DFT results

B- and P-doped silica glass with B:P:Si = 3:2:14 (simulated as Si28B6P4O75), reaction P-O + HCl → P-Cl + H-O of one molecule with one P-O bond, single bond site chosen for a low-lying transition state (P–O, 1.57 Å), P attacked with 4 O bonded, O leaving with 1 P and 1 Si bonded at 151° to the bond, in the final (product) state
functional: r²SCAN+rVV10
remark: the glass is a bond-switching model
internuclear distance r between the attacked phosphorus and the leaving oxygen: 3.09 Å
interatomic distance from the attacked P center to the Cl of the reacting molecule: 1.98 Å
d(Cl_molecule–H_transferred): 4.31 Å
separation between the departing oxygen and the hydrogen being transferred: 0.98 Å